First-principles data

- cubic double perovskite Ba2BiTaO6: r2SCAN band gap pressure coefficient -22.7 meV/GPa, calculated band gap volume deformation potential 3.20 eV, calculated slope of the minimum direct gap vs. ln(V/V0) 3.20 eV, bulk modulus 141 GPa
- rhombohedral BiScIn2O6 [R3]: r2SCAN band gap pressure coefficient 27.2 meV/GPa, calculated band gap volume deformation potential -4.16 eV, bulk modulus 153 GPa
- BaCaMnS3 [Cmcm]: r2SCAN+rVV10 band gap pressure coefficient -35.3 meV/GPa, calculated band gap volume deformation potential 1.51 eV, calculated slope of the minimum direct gap vs. ln(V/V0) 1.51 eV, logarithmic volume derivative of the magnetic moment 0.08, bulk modulus 42.8 GPa
- cubic CsMgPO4·6H2O: r2SCAN band gap pressure coefficient 138 meV/GPa, calculated band gap volume deformation potential -6.91 eV, calculated slope of the minimum direct gap vs. ln(V/V0) -7.20 eV, bulk modulus 50.2 GPa
- orthorhombic Nd3TaO7 [Cmcm]: r2SCAN (remark: 4f levels left out) band gap pressure coefficient 0.0 meV/GPa, calculated band gap volume deformation potential 0.00 eV, calculated slope of the minimum direct gap vs. ln(V/V0) 0.13 eV, bulk modulus 161 GPa
- MnHfV2O6 [P1]: r2SCAN+U band gap pressure coefficient -10.2 meV/GPa, calculated band gap volume deformation potential 1.91 eV, calculated slope of the minimum direct gap vs. ln(V/V0) 1.90 eV, logarithmic volume derivative of the magnetic moment 0.19, bulk modulus 187 GPa
- orthorhombic YCrWO6 [Pna21]: r2SCAN+U band gap pressure coefficient -6.6 meV/GPa, calculated band gap volume deformation potential 1.20 eV, calculated slope of the minimum direct gap vs. ln(V/V0) 1.17 eV, logarithmic volume derivative of the magnetic moment 0.18, bulk modulus 181 GPa
- tetragonal NdVO4 [I41/amd]: r2SCAN (remark: 4f levels left out) band gap pressure coefficient 8.6 meV/GPa, calculated band gap volume deformation potential -1.08 eV, calculated slope of the minimum direct gap vs. ln(V/V0) -1.08 eV, bulk modulus 125 GPa [experiment: pressure slope of the gap 11.2 meV/GPa (zircon, single crystal, 298 K, direct gap, up to 4.7 GPa, optical absorption)]
- ZnIn2SnF6 [R-3]: r2SCAN band gap pressure coefficient -69.1 meV/GPa, calculated band gap volume deformation potential 3.27 eV, calculated slope of the minimum direct gap vs. ln(V/V0) 2.67 eV, bulk modulus 47.3 GPa
- monoclinic Ge3As2P [C2/m]: r2SCAN+rVV10 band gap pressure coefficient -209 meV/GPa, calculated band gap volume deformation potential 4.51 eV, calculated slope of the minimum direct gap vs. ln(V/V0) 4.49 eV, bulk modulus 21.5 GPa
- rhombohedral Li4RuH6 [R-3c]: r2SCAN band gap pressure coefficient 24.6 meV/GPa, calculated band gap volume deformation potential -0.69 eV, calculated slope of the minimum direct gap vs. ln(V/V0) -0.69 eV, bulk modulus 27.9 GPa
- monoclinic Eu6Mg7H26 [C2/m]: r2SCAN band gap pressure coefficient 1.0 meV/GPa, calculated band gap volume deformation potential -0.04 eV, calculated slope of the minimum direct gap vs. ln(V/V0) -0.04 eV, logarithmic volume derivative of the magnetic moment 0.01, bulk modulus 42.6 GPa